Computed values

When ZnSe [P3m1] (on the lattice of ZnS) is calculated with r²SCAN+D3(BJ), the calculated minimum direct energy gap is 2.577 eV. In the lab, unstrained ZnSe (F-43m) shows a band gap of 2.67 eV (300 K, direct). When Zr6AgIn [Pm-3] is calculated with PET-MAD-S 1.6 (machine-learned potential), the mean atomic volume is 21.9 Å³ per atom. When beta-nickel monoaluminide (+1% uniaxial strain along [110]) is calculated with DFT (PBEsol), the frequency of the lowest Γ-point optical mode (negative values denote imaginary frequencies) is 293.7 cm⁻¹. When RbCdSbBr3Cl3 [P1, #1] (-0.8% uniaxial strain along [100]) is calculated with r²SCAN0+SOC, the calculated minimum direct energy gap is 4.554 eV. We ran BEEF-vdW on Zr2Si3C5 [I-4m2, #119] (on the lattice of Ti2Si3C5) and found that its calculated E_gap is 0.00 eV. When ordered ZnS0.5Se0.25Te0.25 [I-42m, #121] is calculated with M06-SX, the calculated E_gap is 2.43 eV. When ordered Ga0.5Al0.5Se [P-6m2, #187] is calculated with PET-OMAD-S+D3(BJ) (machine-learned potential), the bulk modulus B is 39 GPa. We ran r2SCAN meta-GGA on Sc2SnSe4 [Fd-3m] and found that its frequency of the lowest Γ-point optical mode (negative values denote imaginary frequencies) is 62.50 cm⁻¹. We ran rVV10 on TaWSe2Te2 [P3m1, #156] (-0.5% biaxial strain in the (0001) plane) and found that its DOS within ~0.2 eV of E_F is 0.529 states/eV per atom, its strain energy per atom is 0.646 meV/atom and its half-trace of the in-plane stress tensor (compression negative) is -0.804 GPa. When BaCu2Al [R-3m, #166] (+0.75% uniaxial strain along [0001]) is calculated with PET-MAD-S 1.6 (machine-learned potential), the frequency of the lowest Γ-point optical mode (negative values denote imaginary frequencies) is 51.59 cm⁻¹. We ran HSE06+D3(BJ) on ordered In0.25Ga0.75Te0.5Se0.5 [R3m, #160] and found that its E_f is -0.47 eV atom⁻¹. When Lu2CuAl3 [Cm, #8] is calculated with HSE06 hybrid DFT, the calculated E_gap is 0.00 eV. When Nb4Pt [R-3m, #166] is calculated with r2SCAN meta-GGA (remark: without LO-TO splitting), the highest Γ-point phonon frequency is 229 cm⁻¹. When CdZn6Se7 [R3m, #160] is calculated with r2SCAN meta-GGA, the frequency of the lowest Γ-point optical mode (negative values denote imaginary frequencies) is 25.55 cm⁻¹. When BaTl2 [Imma, #74] is calculated with r2SCAN meta-GGA (remark: without LO-TO splitting), the highest Γ-point phonon frequency is 99 cm⁻¹. We ran rVV10 on AuS2Br [C222_1, #20] and found that its E_f is -0.23 eV atom⁻¹. We ran DFT (PBEsol) on K2PtSe2 [Immm, #71] (on the lattice of K2PtS2) (remark: without LO-TO splitting) and found that its highest Γ-point phonon frequency is 246 cm⁻¹. When ordered Mg0.5Hg0.5Se [C2/m, #12] is calculated with SG4, the E_f is -0.61 eV atom⁻¹. When Zr2N2O [I4/mmm] is calculated with HSE06 hybrid DFT (remark: doubtful), the electron effective mass m* is 0.36 m_e. We ran r2SCAN meta-GGA on TiRhAg2 [I4/mmm] (at 1.5 GPa) and found that its cell parameter a is 3.738 Å, its c is 8.875 Å, its volumetric mass density is 9.816 g/cc, its average nearest-neighbor distance ⟨d_NN⟩ is 2.643 Å, its distance from silver to the closest atom in its first coordination shell is 2.643 Å and its maximum distance from Ag to its first-shell neighbors is 2.901 Å. When Ag2HgCl2Br2 [C2, #5] is calculated with GFN1-xTB (tight binding) (remark: doubtful: it relaxed to a cell whose proportions differ from the given one's by over 8%), the hole effective mass (harmonic mean over directions) is 3.052 m_e, the G_H is 3.85 GPa, the VRH-averaged elastic modulus E is 10.03 GPa, the Poisson's ratio ν_H in the Hill approximation is 0.300 and the polycrystalline P-wave velocity is 1.687 km/s. When ScYSe3 [P2_1/m, #11] (on the lattice of ScBiSe3) is calculated with r²SCAN50, the calculated minimum direct energy gap is 4.541 eV. We ran r2SCAN meta-GGA on yttrium oxyorthogermanate [Cmc2_1, #36] (+2% biaxial strain in the (001) plane) and found that its strain energy per atom is 7.774 meV/atom and its half-trace of the in-plane stress tensor (compression negative) is 4.476 GPa. When Ti4ZnInN2 [P-6m2, #187] (-3% uniaxial strain along [1-100], other dimensions held) is calculated with HSE06 hybrid DFT (remark: without LO-TO splitting), the highest Γ-point phonon frequency is 651 cm⁻¹.